Simulation summary

## scandium manganese aluminum silicide (Sc3MnAl3Si2) (P-62m)
r²SCAN results
remark: not the ground state
formation energy: -0.6 eV atom⁻¹

## Y2PTe (Cmcm)
r²SCAN results
N(E) within ~0.4 eV of E_F: 0.381 states/eV per atom

## WMoRuNi (Pmm2), Fe substituting for Mo, 1 in 8
LDA results
remark: doubtful: it includes the strain energy of another functional's geometry
substitution energy: 0.1 eV

## FeIrB (Fdd2), (010) surface, 9.7 Å film
r²SCAN results
surface energy γ: 2.0 J/m^2

## indium gallium phosphide (InGaP2) (R3m), neutral Va_P (site 7 of 8), supercell of 48 atoms
r²SCAN+rVV10 results
remark: doubtful: the moment doesn't fit the electron count, so bands are partly filled on this k-mesh
total magnetic moment per cell: 0.625 μB
maximum site-projected spin moment: 0.059 μB

## AlGa2B5N8 (Pm), neutral Li_i, supercell of 32 atoms
PBEsol results
theoretical max. energy gap near E_F: 2.331 eV
theoretical energy separation between the highest filled and lowest empty states: 0.302 eV

## yttrium germanide (Y5Ge4) (C2/m)
HSE06 results
N(E) within ~0.4 eV of E_F: 0.461 states/eV per atom

## Ga4In2As3Sb3 (P31m), Si_As, sublattice concentration 1/9
optB88-vdW results
remark: doubtful: it includes the strain energy of another functional's geometry
substitution energy: 1.1 eV

## Ti2NbSb (P4/mmm), (110) surface, 12.2 Å film
PBEsol results
WF: 4.3 eV

## Zr6HfC2N5 (Imm2)
r²SCAN results
N(E) within ~0.4 eV of E_F: 0.270 states/eV per atom

## Fe2Nd2O3Se2 (100) surface (I4/mmm), d_slab = 3.9 Å
PBEsol results
magnetization M: 1.5 μ_B/atom

## Mo2Ru5 (R-3m)
PET-OMat-S (machine-learned potential) results
volume: 14 Å^3/atom